We ran transition-state theory on r2SCAN+rVV10 on the reaction SiH2I2 → SiH2I* + I* on clean Cu(111) (0.88 nm² cell, gas at 10 Pa) (remark: this method missed its lab check on sticking probabilities; an upper limit; no saddle was found) and found that its log10 of the reaction probability per collision (250 °C) is 0.0. When one Kr atom in densified a-SiO2 (at one cell's bottleneck, in a ring of 8 Si and 8 O atoms, centred 1.69 Å from the nearest atom of the undisturbed glass, closest contact Kr to O 2.60 Å) is calculated with r2SCAN on r2SCAN+rVV10 geometries (remark: not checked against measurements; the glass is a bond-switching model), the barrier to permeation (highest point of the easiest path through the glass, relative to the free gas) is 3.11 eV and the barrier to diffusion (highest point of the easiest path through the glass, relative to the lowest site) is 2.86 eV.